Computed values

r²SCAN gives SrBi6S4 (R-3m) a bulk modulus B of 29 GPa. r2SCAN+rVV10 predicts that LiTlSe (No. 156) has a V/N of 25.3 A^3/atom. r²SCAN gives MgAl₃ON₃ (No. 31) a bulk modulus B of 178 GPa. PBEsol, with the gap widened to HSE06's predicts that 1T-SnSe₂ has an ε_∞ (scissor-corrected to the HSE06 gap) of 9.7 and a static dielectric constant with the band gap corrected to the HSE06 value of 17.7. r2SCAN+rVV10 predicts that Bi₄InS₇ (No. 8) has a rigidity modulus of 13 GPa and an E of 34 GPa. r2SCAN+rVV10 predicts that Zn₂SiSe₄ (No. 121) has a computed band gap of 2.66 eV. r2SCAN+U gives CrIr₂V₃O₁₂ (No. 65) an enthalpy of formation of -1.92 eV/atom. r2SCAN+rVV10 predicts that Ta₃Sn (No. 223) has a density of 14.96 g cm⁻³, a ΔE vs. competing phases of -6 meV/atom, a crystal binding energy relative to isolated atoms of 7.15 eV/atom and a N(E_F) of 1.22 per eV per atom.